Task: estimate the PBEsol on rescaled r2SCAN geometries result for B at a vacancy trap on the Ru sublattice of ruthenium oxide [P42/mnm, no. 136] (remark: not checked against measurements; run without spin, though r2SCAN would give the crystal moments).
Answer: log10 of the vacancies per host atom needed to trap half of the B (100 °C) -37.6, log10 of the vacancies per host atom needed to trap half of the B (400 °C) -21.2 and log10 of the vacancies per host atom needed to trap half of the B (800 °C) -13.6

Task: estimate the hybrid DFT (HSE06) result for Sn_Hf in hafnium orthosilicate [I41/amd, no. 141] (charge -1, spin 1/2, about D2d symmetry, nucleus: Hf with 8 O at 2.08 to 2.32 Å, 3.61 Å from the atom with the most spin, mean of 4 alike) (remark: this charge is never the stable one; the isotropic part lacks core polarization).
Answer: isotropic ¹⁷⁷Hf hyperfine coupling a -1.62 MHz and axial ¹⁷⁷Hf hyperfine coupling b (A∥ = a + 2b) 0.03 MHz

Q: What does DFT (r2SCAN) give for I_i in iridium monosilicide [Pnma, no. 62] (lowest-energy site, I kicks out Si and occupies its site, I coordinated by 6 Ir and 3 Si, host Si displaced off-lattice)?
A: The Bader charge of I is 0.30 e and the Bader volume of I is 18.7 Å³.

Q: What does DD-r2SCAN give for Al_Zn–V_Zn in IGZO [P2/m, no. 10] (cation-ordered structure, total magnetic moment 1 μB for q = +2 and 0 μB for q = +1) (remark: one charge is never the lowest (negative U); from an extrapolated curve; such barriers missed their lab check, and real ones can be far lower)?
A: The classical capture barrier from the configuration-coordinate curves (hole capture at charge +1) is 0.01 eV.

Q: What does hybrid DFT (HSE06) give for Fe_Ga–In_Ga in hexagonal gallium(III) nitride (spin-polarized, total moment 4 μB at charge state +1 and 5 μB at charge state 0) (remark: such barriers missed their lab check, and real ones can be far lower)?
A: The classical capture barrier from the configuration-coordinate curves (electron capture at charge +1) is 2.46 eV.

Task: estimate the HSE06 on r2SCAN geometries result for a Ga atom (neighbours O at 1.87, 1.88, 1.92, 1.97 and 2.06 Å; nearest metal Ga at 2.87 Å; 2.35 Å from the defect) at interstitial H (charge +1; as a hydroxyl; nearest metals Ga at 2.3 Å, Ga at 2.4 Å, In at 2.8 Å, Ga at 3.0 Å and Ga at 3.0 Å) in amorphous In-Ga oxide (In:Ga = 1:2) (remark: such values missed their lab check; a learned potential made the glass).
Answer: quadrupole coupling C_Q of ⁷¹Ga -18.3 MHz and field-gradient asymmetry η 0.17

Task: estimate the DD-PBE0 result for a molecule of O2 occupying an interstice in an amorphous oxide of Ga and Zn in the atomic ratio 1:1 (adjacent to a void, where the 0 charge state is a spin-triplet O2 molecule with one O coordinated to Zn at 2.36 Å and the other to no cation) (remark: a learned potential made the glass; not checked against measurements, and a related check on crystals missed; one site in one model).
Answer: transition level below conduction band (0/-2) 1.46 eV, transition level below conduction band (0/-1) 1.59 eV and transition level below conduction band (-1/-2) 1.33 eV

Task: estimate the r2SCAN with HSE06 band edges result for Rh_Li in ferroelectric lithium tantalate (dopant-favourable growth limit, (Δμ_Rh, Δμ_Li) = (0, -3.09) eV with respect to the elements) (remark: an unsure finite-size correction; not checked against measurements).
Answer: formation energy with Fermi level at valence band top (charge +5) -8.97 eV

Q: What does PBEsol on rescaled r2SCAN geometries give for a self-supporting film (orientation (110), thickness 1.78 nm) of zirconium mononitride [Fm-3m, no. 225] (11-monolayer film, J ∥ [001], 300 K) (remark: not checked against measurements)?
A: The ballistic conductance per width (Fermi level shifted by -0.2 eV) is 18.2 G₀/nm, the ballistic conductance per width (Fermi level shifted by -0.1 eV) is 18.9 G₀/nm, the ballistic conductance per width (Fermi level shifted by +0.1 eV) is 20.5 G₀/nm and the ballistic conductance per width (Fermi level shifted by +0.2 eV) is 20.8 G₀/nm.

Q: What does LAK with a full core hole on r2SCAN geometries give for an O atom (neighbours Ga at 1.81 Å (which has 4 O), Ga at 1.90 Å (4 O), In at 2.13 Å (6 O); 3.4 Å from the defect) at an O vacancy (charge 0; the missing O was bonded to 1 In and 2 Ga; nearest metals In at 1.5 Å, Ga at 1.9 Å, In at 3.2 Å, Ga at 3.2 Å and Ga at 3.4 Å) in amorphous InGaO_x (In/Ga = 2/1) (broadened by 1 eV, energy scale aligned to the experimental peak of ZnO) (remark: such values missed their lab check; a learned potential made the glass; includes a lasting rearrangement of the glass)?
A: The onset of the O K-edge absorption (where the cross-section reaches 0.25 Mb) is 532.77 eV, the centroid of the O K-edge absorption (over 528 to 548 eV) is 538.63 eV, the peak energy of the O K-edge absorption (1st of 2 peaks) is 534.7 eV and the peak energy of the O K-edge absorption (2nd of 2 peaks) is 536.9 eV.

Task: estimate the RPBE on rescaled r2SCAN geometries result for one additional Br atom incorporated in an amorphous Ru50Ta50 matrix (zero-point energy omitted, average of the model structures) (remark: not checked against measurements; the chain of hops may not join up in DFT; for H in metallic glasses such barriers are mostly above the measured ones; a learned potential made the glass).
Answer: activation energy of permeation (per atom, from Br2 gas) 4.41 eV

Task: estimate the r2SCAN+rVV10 with HSE06 band edges result for Au_In in ordered In0.75Al0.25As [P-43m, no. 215] (atomically ordered alloy).
Answer: highest stable charge 0.00 e

Q: What does r2SCAN+rVV10 give for monoclinic (P21/c) HfO2 with Y on 6.25% of the cation sites and compensating vacancies on 1.56% of the O sites, with the dopants filling adjacent cation planes in turn, normal to the polar phase's b axis (stress-free, Hf30Y2O63 cell)?
A: The mean Bader charge of O is -1.37 e.

Task: estimate the RPBE//rev-vdW-DF2 result for the reaction Ru(CH2CHCHCH2)(PhEt)* → Ru(cyclo[C(CH2CH2)CHCHCHCHCH])(CH2CHCHCH2)* + H* on Ru(10-15) precovered with 5.9 NH per nm² (1.69 nm² cell, PhEt: ethylbenzene) (remark: the barrier may be far too high, as the path may not begin at the reactant's lowest pose; the layer rearranges into a higher form than its reference, and a lower one may exist; the search may have missed a lower arrangement of the layer; it binds differently on the clean surface).
Answer: energy of the transition state less that on the clean surface, both relative to the gas 2.42 eV

Task: estimate the r2SCAN ΔSCF on r2SCAN+rVV10 geometries result for a Mo atom (in a molecule with no bond to the surface; bonded to 4 N) of intact adsorbed Mo(NtBu)2(NMe2)2 on hydroxylated α-Al2O3(0001) (15.3 bridging OH/nm²) (adsorbate coverage of 0.73 per nm²) (remark: not checked against measurements; less sure for a transition metal in a compound).
Answer: core-level Mo 3d5/2 binding-energy shift (relative to Mo bonded to 4 N in gaseous Mo(NtBu)2(NMe2)2) -0.59 eV, initial-state part of the Mo 3d5/2 shift (relative to Mo bonded to 4 N in gaseous Mo(NtBu)2(NMe2)2) 0.05 eV and final-state (screening) part of the Mo 3d5/2 shift (relative to Mo bonded to 4 N in gaseous Mo(NtBu)2(NMe2)2) -0.64 eV

Task: estimate the binary-encounter-Bethe (BEB) theory on Hartree-Fock orbitals with an ωB97M-V threshold result for gaseous Sn(OH)(acac) (name: (acetylacetonato)(hydroxo)tin) (remark: not checked against measurements).
Answer: total electron-impact ionization cross section at 10 eV 0.293 Å²